DFT results

tetragonal Ba3ZnON2 (space group P4/mmm) / derived from HSE06, and from the study of doping limits (r²SCAN+rVV10, against HSE06's band edges) / doping-limit window width 0.33 eV
orthorhombic SrSc2S4 (101) (space group Pnma) / r2SCAN / E_surf 0.80 J m⁻²
hexagonal MnRuAs (11-21) (space group P-62m) / r2SCAN / E_ads(H) from r2SCAN -0.77 eV / CO adsorption energy using the regularized-restored SCAN (r²SCAN) functional -2.17 eV / r²SCAN adsorption energy difference ΔE_H − ΔE_CO 1.40 eV
tetragonal ZrCo4Ga3 (space group P4/mmm) / r2SCAN / incompressibility 160 GPa
rhombohedral Dy6MoO12 (space group R-3) / HSE06 / heat of formation -3.38 eV atom⁻¹
orthorhombic SrZrSe3 (space group Pnma), neutral point defect V_Zr, Zr-rich / r²SCAN+rVV10 / defect formation enthalpy ΔHf 6.59 eV
trigonal Zr6F (space group P-31m), no spin / r2SCAN / heat of formation -0.62 eV atom⁻¹
beta-LiVO(AsO4) / r²SCAN+U / magnetic moment 0.00 μB per atom
tetragonal BiZr2O2 (space group I4/mmm) / r2SCAN / heat of formation -2.38 eV atom⁻¹
Ba2HfTiO6 (space group P4mm) / r²SCAN+rVV10 / D_calc 7.26 g/cm3 / signed distance to the hull of all other phases (positive above) 2 meV/atom / cohesive energy per atom 6.92 eV atom⁻¹
zircon-type ScVO4 / r2SCAN / heat of formation -3.14 eV atom⁻¹
cubic Zr4Ni2N (space group Fd-3m) / r2SCAN / shear modulus of elasticity 75 GPa / modulus of elasticity 193 GPa
Ba2NF (space group R-3m) / r2SCAN / magnetic moment 0.00 μB per atom
CdInPS (space group R3m) / HSE06 / calculated Eg^dir 1.53 eV / calculated Eg (with SOC) 1.49 eV
rhombohedral LuSc15Ge16O56 (space group R-3m) / r2SCAN / D_calc 5.42 g/cm3 / signed distance to the hull of all other phases (positive above) 0 meV/atom / cohesive energy per atom 6.02 eV atom⁻¹
triclinic W7Sb(P2O7)8 (space group P-1) / r²SCAN+U / atomic volume 13.1 Å³/atom
tetragonal MgInGaTe4 (100) (space group I-4) / HSE06, as a correction to r²SCAN+rVV10 (remark: about 0.5 eV less on a face of like energy) / E_vac − E_VBM (HSE06) 6.21 eV / electron affinity χ of the lowest-energy surface calculated with HSE06 4.21 eV
triclinic CoPd15Se32 (space group P-1) / r2SCAN / magnetic moment 0.06 μB per atom
tetragonal ZnInGaSe4 (space group I-4) / HSE06 / calculated band gap 2.25 eV
Cd3BeTe4 (space group P-43m) / evGW0 from r²SCAN / Eg^dir (evGW₀) 2.40 eV
orthorhombic NaAl5Ti2O12 (space group Pbam) / HSE06 / heat of formation -3.09 eV atom⁻¹
monoclinic La2Cu(SeO3)4 (space group P21/c) / r2SCAN / incompressibility 52 GPa
double perovskite Ca2ScTaO6 (111) / PBEsol / E_surf 1.31 J m⁻²
cubic Ca2AlNbO6 (space group Fm-3m) / G0W0@r²SCAN / calculated G0W0 band gap 5.19 eV
orthorhombic BaAg2SnS4 (space group I222) / r²SCAN, without spin-orbit coupling, over all directions / electron effective mass m* 0.31 m_e
tetragonal Zn4TeSe2S (space group I-42m) / r2SCAN / magnetic moment 0.00 μB per atom
NASICON-type BaTi4(PO4)6, point defect Rb_Ba / r²SCAN, against HSE06's band edges / acceptor charge transition level referenced to the VBM 1.02 eV / ionization energy of the deepest defect level, measured from the nearer band edge 1.02 eV / peak emission energy Eem of the defect 2.37 eV / classical barrier for nonradiative carrier capture 1.12 eV
tetragonal Ca2Ni4Ge3P (space group P4mm) / r2SCAN / magnetic moment 0.00 μB per atom
orthorhombic SrO3 (space group Aea2) / r2SCAN / D_calc 3.95 g/cm3 / signed distance to the hull of all other phases (positive above) 71 meV/atom / cohesive energy per atom 4.09 eV atom⁻¹
Zn12Ge5SiO24 (space group P1), (01-1) surface / r2SCAN / E_surf 1.11 J m⁻²
tetragonal LiCuIn2Se4 (102) (space group I-4) / r2SCAN / E_surf 0.48 J m⁻²
cubic SrTaO3 (221) / r2SCAN / E_surf 1.27 J m⁻²